First-principles data

Task: estimate the r²SCAN+rVV10 result for the reaction Sn-O-H* + TiCl4 → Sn-O-TiCl3* + HCl (next cycle's ligand exchange; following O-H* + SnCl4 → O-SnCl3* + HCl and then O-SnCl3* + H2O → O-SnCl2(OH)* + HCl and then O-SnCl2(OH)* + H2O → O-SnCl(OH)2* + HCl and then O-SnCl(OH)2* + H2O → O-Sn(OH)3* + HCl; the grafted Sn is bonded to one O and one OH of the surface) on (101) face of α-cristobalite (SiO2) bearing 4.9 single silanols (≡Si–OH) per square nanometre (A_cell = 1.63 nm²) (remark: the starting surface has a lower form).
Answer: length of the new Ti-O bond in the product 1.72 Å

Q: What does r²SCAN ΔSCF on r²SCAN+rVV10 geometries give for a C atom (bonded to F and 2 C, and to Hf of the surface) of intact adsorbed hexafluorobutadiene on clean m-HfO2(001) (adsorbed at a surface density of 0.95 × 10¹⁴ per cm²) (remark: not checked against measurements; the surface is metastable, as it has a lower form; at best metastable, as a reacted form is lower; a bond of the surface opens)?
A: The core-level C 1s binding-energy shift (relative to C bonded to 2 C and F in gaseous C4F6) is -2.26 eV, the initial-state part of the C 1s shift (relative to C bonded to 2 C and F in gaseous C4F6) is -0.70 eV and the final-state (screening) part of the C 1s shift (relative to C bonded to 2 C and F in gaseous C4F6) is -1.56 eV.